Computed values

Ta at the (10-11)[1-210] symmetric tilt grain boundary in hcp Ru, segregant areal density 1.52 nm^-2 by RPBE (remark: the same calculation in r2SCAN missed its lab check) => segregation energy from its most stable site in bulk Ru (negative if bound) (most stable site) -0.35 eV